Compound; Symmetry; System; Method; Remark; Result
Fe₆GaSi; P4/mmm, No. 123; Al_Ga, site fraction 1/4; DFT-PBEsol; -; "average DOS within approximately ±0.4 eV of the Fermi level 0.961 states/eV per atom; spin polarization near the Fermi level -2.32 %; total spin moment ms of the cell 42.52 μ_B; largest atomic spin magnetic moment 2.528 μ_B"
ZrFePd₄; F4̄3m, No. 216; -; DFT-r2SCAN; -; "average DOS within approximately ±0.4 eV of the Fermi level 0.929 states/eV per atom; spin polarization near the Fermi level -57.81 %; largest atomic spin magnetic moment 3.317 μ_B"
ScCo₂ZnGe₂; P3̄m1, No. 164; -; DFT-PBEsol; -; average DOS within approximately ±0.4 eV of the Fermi level 0.654 states/eV per atom
Zr3N2; R3m; neutral N vacancy (site 1 of 2), 35-atom cell; DFT-PBEsol; -; average DOS within approximately ±0.4 eV of the Fermi level 0.629 states/eV per atom
ZrNb₅Mo₁₀; I4₁/amd, No. 141; two widely spaced dopants; DFT-PBEsol; -; "average DOS within approximately ±0.4 eV of the Fermi level 0.617 states/eV per atom; pair interaction energy E_int (negative values indicate attraction) 0.071 eV"
WPd₃Cu₂; P4/mmm, No. 123; Ti_W, site fraction 1/4; DFT-PBEsol; -; average DOS within approximately ±0.4 eV of the Fermi level 0.663 states/eV per atom
CaLaPtSi; Pm, No. 6; -; vdW-DF3-opt1; -; "average DOS within approximately ±0.4 eV of the Fermi level 0.709 states/eV per atom; mixing energy relative to Ca₂PtSi and La₂PtSi in the P21/m structure 1.325 meV atom⁻¹"
PdCuIn₄; I422, No. 97; neutral V_Pd, simulation box of 24 atoms; AM05; doubtful; average DOS within approximately ±0.4 eV of the Fermi level 0.391 states/eV per atom
Ag2TeSe4; Pbam; Sb substituting for Se (2-fold site), 1 in 16; DFT-r2SCAN; doubtful: the cells may differ in a second way, such as a distortion that only some of them made, so their differences needn't come from the stated change; average DOS within approximately ±0.4 eV of the Fermi level 0.390 states/eV per atom
Zr4ZnO2; P21/m; neutral Zn vacancy, 28-atom cell; r2SCAN+D3(BJ)-ATM; -; average DOS within approximately ±0.4 eV of the Fermi level 0.479 states/eV per atom
HfGa2-type TiAl₂; -; Au_Al (next to 8 Al and 4 Ti), site fraction 1/16; DFT-HSE06; -; average DOS within approximately ±0.4 eV of the Fermi level 0.327 states/eV per atom
TiPt9Pd2; P4/mmm; -; DFT-HSE06; -; average DOS within approximately ±0.4 eV of the Fermi level 0.817 states/eV per atom
In3Au4Sb3Bi2; Cm; -; DFT-r2SCAN; -; average DOS within approximately ±0.4 eV of the Fermi level 0.346 states/eV per atom
Ta2ReMn; Pmma; -; DFT-r2SCAN; -; "average DOS within approximately ±0.4 eV of the Fermi level 0.281 states/eV per atom; Hill shear modulus 145.4 GPa; isotropic Young's modulus in the Voigt–Reuss–Hill (VRH) scheme 370.6 GPa; VRH Poisson's ratio 0.274; polycrystalline longitudinal sound velocity 5.332 km s⁻¹; transverse sound velocity vt of the polycrystalline aggregate 2.975 km s⁻¹"
Ta2NbW3C6; Cm; -; rSCAN; -; average DOS within approximately ±0.4 eV of the Fermi level 0.498 states/eV per atom
FePd₆Al; P4/mmm, No. 123; neutral V_Fe, simulation box of 32 atoms; DFT-r2SCAN; -; "average DOS within approximately ±0.4 eV of the Fermi level 0.765 states/eV per atom; spin polarization near the Fermi level -15.88 %; total spin moment ms of the cell 14.62 μ_B; largest atomic spin magnetic moment 3.604 μ_B"
TiPt₆Ga; P4/mmm, No. 123; Fe_Pt (next to 2 Ga, 8 Pt and 2 Ti), site fraction 1/24; DFT-HSE06; -; "average DOS within approximately ±0.4 eV of the Fermi level 0.292 states/eV per atom; spin polarization near the Fermi level -11.26 %; total spin moment ms of the cell 4.856 μ_B; largest atomic spin magnetic moment 3.469 μ_B"
ordered Ta₀.₅Nb₀.₅N; P3m1, No. 156; O_N (site 3 of 8), 12.5% O-doped; WC; -; average DOS within approximately ±0.4 eV of the Fermi level 0.276 states/eV per atom
Ag₄Al₃; Fmmm, No. 69; -; mBEEF; -; average DOS within approximately ±0.4 eV of the Fermi level 0.251 states/eV per atom
Bi₃SeS₃; P2₁/m, No. 11; Sb_Se, site fraction 1/4; DFT (LDA); -; average DOS within approximately ±0.4 eV of the Fermi level 0.309 states/eV per atom
ω-Ti; -; La_Ti (14-fold site), 5.56% La-doped; DFT-HSE06; -; average DOS within approximately ±0.4 eV of the Fermi level 0.697 states/eV per atom
ordered BaIn₂.₅Ga₁.₅; C222, No. 21; Cd_In (site 2 of 4), site fraction 1/15; HSEsol; -; average DOS within approximately ±0.4 eV of the Fermi level 0.233 states/eV per atom
AuSbTe2; Cmmm; neutral Sb-on-Te antisite, 32-atom cell; rev-vdW-DF2; -; average DOS within approximately ±0.4 eV of the Fermi level 0.503 states/eV per atom
paramelaconite (Cu₄O₃); -; In_Cu (4-fold site), site fraction 1/16; DFT-PBEsol; doubtful: it relaxed to a cell whose proportions differ from the given one's by over 8%; "average DOS within approximately ±0.4 eV of the Fermi level 0.372 states/eV per atom; spin polarization near the Fermi level -3.82 %; total spin moment ms of the cell 2.502 μ_B; largest atomic spin magnetic moment 0.344 μ_B"
YPdGa2Al4; P4/mmm; neutral Al-on-Y antisite, 32-atom cell; DFT-HSE06; -; average DOS within approximately ±0.4 eV of the Fermi level 0.218 states/eV per atom
Li₂Tl; Cmcm, No. 63; In_Tl, site fraction 1/12; DFT-r2SCAN; -; average DOS within approximately ±0.4 eV of the Fermi level 0.277 states/eV per atom
half-Heusler MgPdSb; F4̄3m, No. 216; -; BLYP; -; average DOS within approximately ±0.4 eV of the Fermi level 0.403 states/eV per atom
WC-type MoN; P6̄m2, No. 187; Sc_Mo, 25% Sc-doped; DFT-r2SCAN; -; average DOS within approximately ±0.4 eV of the Fermi level 0.269 states/eV per atom
CsCl-type CoGa; -; Ca_Co, site fraction 1/16; DFT-PBEsol; -; "average DOS within approximately ±0.4 eV of the Fermi level 0.552 states/eV per atom; spin polarization near the Fermi level 7.14 %; total spin moment ms of the cell 2.574 μ_B; largest atomic spin magnetic moment 0.341 μ_B"
WNi₄; I4/m, No. 87; Mo_W, 25% Mo-doped; HSEsol; -; average DOS within approximately ±0.4 eV of the Fermi level 0.549 states/eV per atom
Ta₄Mo₃; I4/mmm, No. 139; neutral V_Mo (site 2 of 2), simulation box of 35 atoms; GAM; -; average DOS within approximately ±0.4 eV of the Fermi level 0.988 states/eV per atom
Rh3Ga2Al2; R-3m; -; HSE12s+SOC; -; average DOS within approximately ±0.4 eV of the Fermi level 0.347 states/eV per atom